Simulation summary

Bi2MoO6 [Pca2_1, orthorhombic]
functional: r2SCAN meta-GGA
net magnetization: 0.00 μB/atom

Cu2CdGeTe3S [Cm]
functional: r2SCAN+rVV10
net magnetization: 0.00 μB/atom

ScTiTe2 [P-3m1]
functional: r2SCAN meta-GGA
average volume per atom: 24.8 Å³/atom

ZnVO3 [Cc]
functional: r2SCAN meta-GGA
computed band gap Eg: 0.17 eV

AlSn2NbO6 [R3, rhombohedral]
functional: r2SCAN meta-GGA
formation energy: -2.37 eV atom⁻¹

Mg2FeAl3O8 [Imm2, orthorhombic]
functional: r2SCAN+U
bulk modulus B0: 203 GPa

CuBe2BS4 [Pmn2_1, orthorhombic]
functional: r2SCAN+rVV10
formation energy: -0.85 eV atom⁻¹

TbBiV2W2O12 [P2_1, monoclinic]
functional: r2SCAN+U
remark: 4f moments left out
net magnetization: 0.22 μB/atom